Calculated properties

crystal, space group, system, theory, result, observed
gamma′-Fe₃PtN, -, -, r2SCAN+rVV10, magnetic moment per atom 1.74 μB/atom, saturation moment per atom 1.58 μB (fcc)
thallium(I) chloride, No. 63, -, HSE06+D3, magnetic moment per atom 0.00 μB/atom, -
MnO(OH), Pnma, -, r2SCAN+U, computed direct band gap 1.81 eV, -
SrSiF6, Fm-3m, -, r2SCAN, magnetic moment per atom 0.00 μB/atom, -
RaBaTi₂Se₆, No. 26, no spin, HSEsol, computed band gap 0.42 eV, -
Re₂Os₄Ir₃Be₆, No. 139, -, r2SCAN, modulus of rigidity (G) 161 GPa; E-modulus 408 GPa, -
Tl5Se2I, I4/mcm, -, HSE06, computed band gap 1.03 eV, -
Ag₃F₈, No. 14, -, r2SCAN, maximum atomic magnetic moment μ_max 0.52 μ_B; saturation magnetisation μ_0M_s 0.00 T; energy advantage of parallel spin alignment over the best alternative arrangement -2 meV per magnetic atom, -
La₂CdSb₄, No. 115, -, r2SCAN, magnetic moment per atom 0.00 μB/atom, -
YMn6Ge2, I4/mmm, -, r2SCAN+rVV10, density 6.29 g cm⁻³; formation energy with respect to competing phases 21 meV/atom; cohesive energy of the solid 4.01 eV atom⁻¹; D(EF) 0.54 per eV per atom, -
Co₃Mn₄O₈, No. 166, -, r2SCAN+U, maximum atomic magnetic moment μ_max 4.22 μ_B; saturation magnetisation μ_0M_s 0.36 T; energy advantage of parallel spin alignment over the best alternative arrangement -62 meV per magnetic atom, -
SrYCo2O6, Cm, -, r2SCAN, magnetic moment per atom 0.50 μB/atom, -
Li4Pd2SnSi, P-4m2, -, r2SCAN, cell volume per atom 14.3 A^3/atom, -
CsInBiSb, No. 12, temperature: 300, a constant relaxation time in r2SCAN with spin-orbit coupling, undoped Seebeck coefficient at 300 K -94 μV/K, -
Ag₅PTe₄, No. 36, -, HSE06, computed direct band gap 0.76 eV, -
Ir₃Se₈, No. 148, -, r2SCAN, ΔHf -0.35 eV atom⁻¹, -
Li₂Mo₃Se₄, No. 148, -, r2SCAN, ΔHf -0.88 eV atom⁻¹, -
alpha-Fe2O3, R-3c, -, r2SCAN, density 5.32 g cm⁻³; cohesive energy of the solid 5.26 eV atom⁻¹, "density 5.3 g/cm³ (haematite (α)), cohesive energy 5.04 eV per atom (heats of formation)"
cubic Laves phase ZrCo₂, -, -, r2SCAN, maximum atomic magnetic moment μ_max 1.39 μ_B; saturation magnetisation μ_0M_s 0.56 T; abs(P(EF)) 33 %; energy advantage of parallel spin alignment over the best alternative arrangement 47 meV per magnetic atom, -
ThI₃Cl, No. 2, -, r2SCAN+rVV10, ΔHf -1.69 eV atom⁻¹, -
Li₂Ni₇, No. 162, "double counting: fixed, kelvin: 600", PBEsol+DMFT at 600 K with a fixed double counting, magnetic-ion contribution to the states at the poorer edge of the DMFT gap (0 if there is no gap or a wide band sets it) 0.0 %, -
K2CdPb, Cmcm, -, r2SCAN+rVV10, density 4.39 g cm⁻³; formation energy with respect to competing phases -26 meV/atom; cohesive energy of the solid 1.82 eV atom⁻¹, -
RbV2O4, I4/mmm, -, r2SCAN, density 3.78 g cm⁻³; formation energy with respect to competing phases 143 meV/atom; cohesive energy of the solid 5.48 eV atom⁻¹; D(EF) 0.24 per eV per atom, -
Ag₂SeS₄, No. 42, -, PBE, density 3.17 g cm⁻³; formation energy with respect to competing phases 30 meV/atom; cohesive energy of the solid 2.85 eV atom⁻¹, -